{"formula": "TlTmTe2", "sg": "R-3m", "xc": "r²SCAN+rVV10", "dω/dP of the highest-frequency phonon [cm-1/GPa]": 3.9, "Grueneisen coefficient of the highest-lying vibrational mode": 1.00, "minimum of −∂ln ω_i/∂ln V over modes with ω_i ≥ 50 cm-1": 1.0, "elastic bulk modulus [GPa]": 37}